{"formula": "La2AlSn8", "sg": "P4/mmm", "xc": "DFT-r2SCAN", "plasma frequency [eV]": 5.49, "rms Fermi velocity ⟨v_F²⟩^(1/2) [×10⁵ m/s]": 8.08, "figure of merit ρ0λ [×10⁻¹⁶ Ω m²]": 14.3, "lowest plasma frequency ωp [eV]": 4.53, "max. plasma freq. [eV]": 5.91, "ρλ along the most favorable axis [×10⁻¹⁶ Ω m²]": 13.0}
{"formula": "NiRuGa₂", "sg": "Fm3̄m", "xc": "DFT-r2SCAN", "plasma frequency [eV]": 5.15, "rms Fermi velocity ⟨v_F²⟩^(1/2) [×10⁵ m/s]": 5.42, "figure of merit ρ0λ [×10⁻¹⁶ Ω m²]": 12.2}
{"formula": "Zr₅Mn₄Zn", "sg": "P4/mmm", "xc": "DFT-r2SCAN", "plasma frequency [eV]": 2.99, "rms Fermi velocity ⟨v_F²⟩^(1/2) [×10⁵ m/s]": 3.45, "figure of merit ρ0λ [×10⁻¹⁶ Ω m²]": 20.4, "lowest plasma frequency ωp [eV]": 1.07, "max. plasma freq. [eV]": 3.59, "ρλ along the most favorable axis [×10⁻¹⁶ Ω m²]": 14.4}
{"formula": "Y₆Zn₅Sn", "sg": "Immm", "xc": "DFT-r2SCAN", "plasma frequency [eV]": 2.89, "rms Fermi velocity ⟨v_F²⟩^(1/2) [×10⁵ m/s]": 3.01, "figure of merit ρ0λ [×10⁻¹⁶ Ω m²]": 19.8, "lowest plasma frequency ωp [eV]": 2.55, "max. plasma freq. [eV]": 3.18, "ρλ along the most favorable axis [×10⁻¹⁶ Ω m²]": 16.3}
{"formula": "Sc₂PtAu", "sg": "Fm3̄m", "xc": "DFT-r2SCAN", "plasma frequency [eV]": 6.22, "rms Fermi velocity ⟨v_F²⟩^(1/2) [×10⁵ m/s]": 6.76, "figure of merit ρ0λ [×10⁻¹⁶ Ω m²]": 8.83}
{"formula": "MoRh₂Pt₂", "sg": "C2/m", "xc": "DFT-r2SCAN", "plasma frequency [eV]": 4.90, "rms Fermi velocity ⟨v_F²⟩^(1/2) [×10⁵ m/s]": 3.59, "figure of merit ρ0λ [×10⁻¹⁶ Ω m²]": 7.95, "lowest plasma frequency ωp [eV]": 4.45, "max. plasma freq. [eV]": 5.21, "ρλ along the most favorable axis [×10⁻¹⁶ Ω m²]": 7.14}
{"formula": "ScZn₂Al", "sg": "P4/mmm", "xc": "DFT-r2SCAN", "plasma frequency [eV]": 6.22, "rms Fermi velocity ⟨v_F²⟩^(1/2) [×10⁵ m/s]": 6.44, "figure of merit ρ0λ [×10⁻¹⁶ Ω m²]": 8.94, "lowest plasma frequency ωp [eV]": 5.98, "max. plasma freq. [eV]": 6.69, "ρλ along the most favorable axis [×10⁻¹⁶ Ω m²]": 7.58}
{"formula": "SrIn2Ga", "sg": "P4/nmm", "xc": "DFT-r2SCAN", "plasma frequency [eV]": 4.46, "rms Fermi velocity ⟨v_F²⟩^(1/2) [×10⁵ m/s]": 7.52, "figure of merit ρ0λ [×10⁻¹⁶ Ω m²]": 20.3, "lowest plasma frequency ωp [eV]": 2.69, "max. plasma freq. [eV]": 5.12, "ρλ along the most favorable axis [×10⁻¹⁶ Ω m²]": 15.9}
{"formula": "ScMgZr₂N", "sg": "P4/mmm", "xc": "DFT-r2SCAN", "plasma frequency [eV]": 3.76, "rms Fermi velocity ⟨v_F²⟩^(1/2) [×10⁵ m/s]": 4.76, "figure of merit ρ0λ [×10⁻¹⁶ Ω m²]": 16.7, "lowest plasma frequency ωp [eV]": 3.71, "max. plasma freq. [eV]": 3.84, "ρλ along the most favorable axis [×10⁻¹⁶ Ω m²]": 15.9}
{"formula": "Ba₄RhI₂Cl", "sg": "P2/m", "xc": "r²SCAN+rVV10", "plasma frequency [eV]": 2.30, "rms Fermi velocity ⟨v_F²⟩^(1/2) [×10⁵ m/s]": 3.59, "figure of merit ρ0λ [×10⁻¹⁶ Ω m²]": 34.9, "lowest plasma frequency ωp [eV]": 1.07, "max. plasma freq. [eV]": 3.49, "ρλ along the most favorable axis [×10⁻¹⁶ Ω m²]": 15.9}
{"formula": "YMg14Sn", "sg": "Amm2", "xc": "DFT-r2SCAN", "plasma frequency [eV]": 4.26, "rms Fermi velocity ⟨v_F²⟩^(1/2) [×10⁵ m/s]": 6.35, "figure of merit ρ0λ [×10⁻¹⁶ Ω m²]": 18.6, "lowest plasma frequency ωp [eV]": 3.64, "max. plasma freq. [eV]": 4.58, "ρλ along the most favorable axis [×10⁻¹⁶ Ω m²]": 15.9}
{"formula": "GdCo3", "sg": "R-3m", "xc": "DFT-r2SCAN", "plasma frequency [eV]": 2.77, "rms Fermi velocity ⟨v_F²⟩^(1/2) [×10⁵ m/s]": 2.41, "figure of merit ρ0λ [×10⁻¹⁶ Ω m²]": 19.7, "lowest plasma frequency ωp [eV]": 2.50, "max. plasma freq. [eV]": 2.90, "ρλ along the most favorable axis [×10⁻¹⁶ Ω m²]": 18.0}